| crystal | space group | case | theory | E_form [eV] |
|---|---|---|---|---|
| Sr2Ga3 | Cmcm | neutral Ga vacancy (site 2 of 3), 50-atom cell, Sr-rich | r2SCAN meta-GGA | 0.77 |